Computed values

Q: What does rev-vdW-DF2 give for the band of the rock of CH3 bonded to N (mixed with the antisymmetric N-C stretch of CH3 bonded to N; the 3rd highest in wavenumber of 3 such; 6 modes per cell) at the reacting site after the step O-H* + HfCp(NMe2)3 → O-Hf(NMe2)3* + CpH on α-cristobalite SiO₂(101) slab bearing 4.9 single silanols (≡Si-OH) per square nanometer of surface (1.6 nm² supercell) (remark: not checked against measurements; the product may have lower forms)?
A: The out-of-plane IR intensity per cell is 10 km/mol.